Computed values

compound  system  theory  remark  segregation energy relative to the same defect in bulk RuAl (negative = favourable) [eV]
diffusion of the interstitial H along the coincidence interface of RuAl(110) with N-terminated TiN(111)  13:21 heterointerface supercell, azimuthal angle 11.3°, misfit strain of 1.7% and -1.2% accommodated in TiN  DFT-PBEsol  the same calculation in r2SCAN missed its lab check; an idealized interface  -0.24
diffusion of the pair of substitutional Ti and a vacancy on Ru sites along the Σ5 (310)[001] symmetric tilt grain boundary in CsCl-type RuAl  -  RPBE  not checked against measurements; not relaxed in its magnetic state  -1.86